Computed values

Q: What does DFT (PBEsol) give for the band of the Hf-O stretch of OH bonded to Ge and Hf (mixed with the antisymmetric Hf-Cl stretch of Cl bonded to Hf; one mode per cell) at the reacting site after the step O-H* + HfCl4 → O-HfCl3* + HCl on (OH + H)/Ge(100)-(2×1) with one pair on every dimer and all pairs oriented alike along the row (slab model with a cell area of 1.3 nm²) (remark: the product may have lower forms)?
A: The band position (harmonic approximation) is 365 cm⁻¹.

Q: What does r²SCAN+rVV10 give for a cluster of 5 aluminum atoms on adsorbate-free CoSi2(111) whose surface is a Si-Co-Si trilayer (most stable three-dimensional or standing geometry)?
A: The shortest Al-Al bond length in the cluster is 2.52 angstrom, the shortest distance to a surface Co atom is 2.37 angstrom, the cluster net charge from Bader analysis is 3.92 e, the net Hirshfeld spin moment of the cluster is 0.0 μB and the cluster/support interaction energy with the isolated cluster kept at its adsorbed geometry (positive for attraction) is 11.13 eV.

Task: estimate the HSE06 hybrid DFT result for O_As-As_Ga in cubic GaAs (charge 0, spin 1/2, about C3v symmetry, nucleus: As with 4 Ga at 2.45 to 2.51 Å, 4.54 Å from the atom with the most spin, mean of 6 alike) (remark: this charge is never the stable one; the cell is far too small for this state; the isotropic part lacks core polarization; in a test radical the isotropic part was over 25% off the all-electron value).
Answer: smallest-magnitude principal value of the ⁷⁵As hyperfine tensor 70.3 MHz, principal HFCC A(⁷⁵As), intermediate in magnitude 73.7 MHz and ⁷⁵As A-tensor principal value A_3 (ordered by increasing magnitude) 80.5 MHz

Task: estimate the r²SCAN+rVV10 result for a shorted capacitor of tetragonal (P4mm) BaTiO3 (001) on SrO-ended SrRuO3(001) and under TiN(001) (17 cation planes thick, ending in TiO2, cubic perovskite SrRuO3 and rock-salt TiN strained to fit the film, abrupt single-domain model, polarized away from the top interface, planes counted from the interface that the polarization points away from) (remark: not checked against measurements; the top electrode is strained by up to 6.1%).
Answer: layer-projected DOS at the Fermi energy, cation layer 7 0.0011 per eV per cation, layer-projected DOS at the Fermi energy, cation layer 8 1.5e-05 per eV per cation, layer-projected DOS at the Fermi energy, cation layer 9 0.00095 per eV per cation, layer-projected DOS at the Fermi energy, cation layer 10 1.2e-05 per eV per cation, layer-projected DOS at the Fermi energy, cation layer 11 0.00078 per eV per cation and layer-projected DOS at the Fermi energy, cation layer 12 1.1e-05 per eV per cation

Q: What does r2SCAN meta-GGA give for C on O's site with added H near the interface of amorphous Al2O3 on β-Ga2O3(-201) (distance into β-Ga2O3 from interface 1: 0.8 Å) (remark: one site in one model; includes a wider rearrangement of the stack; the passivant doesn't stay bonded at the defect; an unsure charge correction; not checked against measurements)?
A: The passivation reaction energy (negative if exothermic) exchanging atoms with H2 molecules (Fermi level at mid-gap of β-Ga2O3) is -0.45 eV.

Q: What does G0W0@ωB97X-D3(BJ)//ωB97X-D3(BJ) give for gaseous SiCl(NH2) (name: amidochlorosilicon)?
A: The vertical ionization energy from occupied level 7 (counted from the HOMO, degenerate levels as one) is 17.6 eV.

Task: estimate the rev-vdW-DF2 result for the reaction WF6* → WF5* + F* on Si-terminated tetragonal WSi2(112) precovered with 3.2 N(CH3)2 per nm² (periodic surface cell of 1.24 square nanometres) (remark: this method missed its lab check on clean surfaces' barriers).
Answer: E_TS − E_IS, with the adsorbed reactant as initial state 0.29 eV

Task: estimate the r2SCAN meta-GGA result for an O atom (bonded to 2 Ga and 1 Zn; 2.88 Å from the defect) at an O vacancy holding one H (charge +1; as H on metal; the missing O was bonded to 2 Ga and 1 Zn; nearest metals Zn at 1.9 Å, Ga at 2.0 Å, Ga at 3.1 Å, Zn at 3.3 Å and Zn at 3.5 Å) in amorphous Ga-Zn oxide (Ga:Zn = 1:1) (remark: not checked against measurements; a learned potential made the glass; without the cell's charged background, about 0.2 eV higher per unit of positive charge; with the core hole its sign may differ).
Answer: O 1s XPS binding energy shift (initial-state approximation) referenced to the mean of all O sites in the defect-free film 0.20 eV and initial-state O 1s core-level shift (CLS) from the same atom's binding energy in the pristine structure -0.01 eV

Q: What does r²SCAN+rVV10 give for a shorted capacitor of wurtzite Al0.67Sc0.33N (0001) between Pt(111) electrodes (8 cation planes thick, ordered alloy with zigzag chains of the rarer cation, fcc Pt strained to fit the film, abrupt single-domain model, with Ti in place of the metal of the electrode's first plane at its top interface) (remark: not checked against measurements; an electrode reconstructed)?
A: The Δ[(φ_n,top + φ_n,bottom)/2] between polarization states (up − down) is -0.13 eV, the ΔE (P_up state minus P_down state) is 2.85 J/m² and the first-order estimate of the voltage applied to the top electrode for equal stability of both polarities is -1.31 V.

Q: What does rev-vdW-DF2 give for the antiparallel heterobilayer of MgBr2 (top) and ZrSe2 (bottom) at the halfway point of the slide from AbC AcB to AbC BaC (atomic planes listed from the bottom, A/B/C for anions, layers strained to share one in-plane unit cell) (remark: not checked against measurements; sensitive to the choice of valence shells)?
A: The total energy relative to the AbC AcB stacking is 16.69 meV per unit cell and the vdW gap d_vdW (atomic plane to atomic plane) is 3.294 angstrom.

Task: estimate the r²SCAN+rVV10 result for bulk wurtzite (P63mc) GaN (remark: not checked against measurements).
Answer: volume per cation 22.79 Å³

Task: estimate the LAK on r²SCAN geometries result for an O atom (bonded to 3 In and 1 Zn; 2.84 Å from the defect) at an O vacancy holding one H (charge +1; as H on metal; the missing O was bonded to 2 In and 1 Zn; nearest metals Zn at 1.8 Å, In at 2.1 Å, In at 2.6 Å, In at 3.7 Å and Zn at 3.8 Å) in amorphous In-Zn oxide (In:Zn = 2:1) (remark: such values missed their lab check; a learned potential made the glass; includes a lasting rearrangement of the glass).
Answer: ¹⁷O C_Q 1.58 MHz